DFT results

crystal & symmetry & system & theory & theoretical min. direct gap [eV] \\
\hline
ScHSSe & No. 36 & +3% biaxial strain in the (010) plane, other dimensions held & LDA & 1.301 \\
Hg$_{2}$Zn$_{3}$SSe$_{4}$ & No. 160 & - & HSE06 & 0.851 \\